DFT results

compound; space group; functional; remark; formation energy per atom [eV/atom]
SnTi3C; No. 127; DFT-LDA; doubtful: it includes the strain energy of another functional's geometry; -0.67